Computed values

With PET-MAD-S 1.6 (machine-learned potential), we obtain for RbInPo [Cmcm] a shear modulus (Hill average) of 10.31 GPa, a Young's modulus (Hill average) of 26.01 GPa, a Poisson's ratio (Hill average) of 0.261, a longitudinal speed of sound in a polycrystal of 2.421 km/s, a transverse speed of sound in a polycrystal of 1.376 km/s and an elastic Debye temperature of 131.4 K.